Simulation summary

| Crystal | Space group | System | Method | Median ħω of optical transitions [eV] |
|---|---|---|---|---|
| Pb₂SnZr₃O₉ | Cmmm, #65 | - | r2SCAN meta-GGA | 6.146 |
| Cd₂Hg₂Se₃S | Pm, #6 | - | Hartree-Fock | 12.01 |
| 2H-WTe₂ | - | at 4 GPa | TM | 3.391 |
| Rb₂NbSeCl₅ | I4mm, #107 | - | LAK | 6.980 |